DFT results

Crystal	Symmetry	System	Functional	Remark	Hole effective mass (harmonic mean over directions) [m0]
α-NaH2N	Fddd	+1.5% uniaxial strain along [001]	mBJ	doubtful	3.711
boron nitride	#187	under biaxial strain of +1.5% in the (0001) plane	vdW-DF	doubtful	1.013
CdMgC2S6	#148	under biaxial strain of +0.5% in the (0001) plane	revTPSS	-	1.130
WMoO6	P4cc	-	LAK	doubtful	3.428